Formula & Case & Functional & Remark & Result \\
\hline
pristine (0001) facet of β-phase Si$_3$N$_4$ & F atom (bonded to Si of the surface; one of 2 alike) of reacted XeF2 (split into Xe (on Si) and 2 × F (on Si)), θ = 0.67 nm⁻² & PBEsol ΔSCF on r²SCAN+rVV10 geometries & not checked against measurements; the surface is metastable, as it has a lower form; other products may be lower & core-level F 1s binding-energy shift (relative to F bonded to Xe in gaseous XeF2) -0.50 eV \\
elementary step SiI$_2$CH$_2$CHCH$_2$* → SiICH$_2$CHCH$_2$* + I* at the Co/Si-terminated (110) surface of CoSi$_2$ & - & rev-vdW-DF2 & - & Si-I distance in the transition state (breaking bond) 2.87 Å; magnitude of the transition state's imaginary frequency (rigid slab) 25 cm-1; net Bader charge on the adsorbate in the transition state -1.16 e; zero-point correction to the forward barrier -0.01 eV \\
polar Pca2₁ ZrO$_2$ with cation-site fractions of 3.12% Y and 3.12% V & zero external stress, single Zr$_{30}$YVO$_{64}$ SQS cell, concerted ferroelectric switching by O migration across the cation layers via Pbcm & DFT (LDA) & not checked against measurements & switching barrier 120.4 meV per formula unit; energy of the reversed state relative to the start, with the dopants left in place -1.2 meV per formula unit; spontaneous polarization (half the charge switched along c) 69.8 μC/cm² \\
corundum (Al$_2$O$_3$) & lanthanum–copper complex (La$_{Al}$–Cu$_{i}$), charge +3, spin 1, about C1 symmetry, nucleus: O with 4 Al at 1.89 to 2.16 Å and 1 Cu at 1.93 Å, 1.93 Å from the atom with the most spin & r²SCAN on HSE06 geometries & - & quadrupole coupling eQVzz/h of ¹⁷O -2.87 MHz; net spin on the atom (in its Voronoi cell) 0.146 electrons \\